Computed values

| crystal | theory | remark | bond dissociation energy at 0 K [eV] |
|---|---|---|---|
| O atom loss from gaseous BOBr to form BBr | ωB97M-V//ωB97X-D3(BJ) | not checked against measurements | 8.31 |
| gas-phase dissociation Zn(OiPr) → Zn + OiPr | PBE0-D3(BJ)//ωB97X-D3(BJ) | not checked against measurements | 1.21 |
| gas-phase dissociation Si(OEt)4 → Si(OEt)3 + OEt | ωB97M-V//ωB97X-D3(BJ) | not checked against measurements; a structure keeps a stray imaginary mode | 5.36 |
| the gas-phase dissociation SiMe2(CF3) → SiMe(CF3) + CH3 | CCSD(T)//ωB97X-D3(BJ) | not checked against measurements | 2.67 |
| gas-phase dissociation RhCp(NMe3) → Rh(NMe3) + Cp | B2GP-PLYP-D3(BJ)//ωB97X-D3(BJ) | not checked against measurements | 3.49 |
| gas-phase dissociation AlH(NMe3) → AlH + NMe3 | PBE0-D3(BJ)//ωB97X-D3(BJ) | not checked against measurements | 0.76 |
| the gas-phase dissociation SeO(OH) → SeO + OH | r2SCAN-D4//ωB97X-D3(BJ) | not checked against measurements | 2.53 |
| the gas-phase dissociation S(OH)(OiPr) → S(OH) + OiPr | r2SCAN-D4//ωB97X-D3(BJ) | not checked against measurements | 2.63 |